Calculated properties

Q: What does phonons at Γ and the response to a field (r2SCAN+rVV10) give for Sr2HfSe4 in Pbam (temperature: 900, bands: hse06, carriers: electrons, doping: 19)?
A: The static permittivity, as AMSET was given it is 50.8 and the polar phonon's effective energy is 21 meV.

Q: What does phonons at Γ and the response to a field (r2SCAN) give for NaAg3Ni2O6 in R-3c (temperature: 600, bands: hse06, carriers: electrons, doping: 19)?
A: The static permittivity, as AMSET was given it is 15.6 and the polar phonon's effective energy is 36 meV.